DFT results

r²SCAN on HSE06 geometries gives the lanthanum-yttrium pair (La_Hf–Y_Hf) in monoclinic hafnium dioxide (space group #14) (charge -1, spin 1/2, about C1 symmetry, nucleus: La with 7 O at 2.24 to 2.44 Å, part of the defect, 2.3 Å from the atom with the most spin) (remark: this charge is never the stable one) a Voronoi atomic spin population ρ of 0.034 electrons.
DD-PBE0 on HSE06 geometries gives the phosphorus-vacancy pair (P_Si–V_C) in 3C-carborundum (space group #216) (3C polytype, charge +2, spin 1/2, about C3v symmetry, nucleus: Si with 4 C at 1.88 to 1.89 Å, 4.43 Å from the atom with the most spin, mean of 3 alike) a Voronoi atomic spin population ρ of 0.002 electrons.